Calculations on monoclinic Cd3Nb2O8 [C2/m, No. 12] with MACE-MPA-0 (machine-learned potential) yield an E_form of -2.01 eV per atom.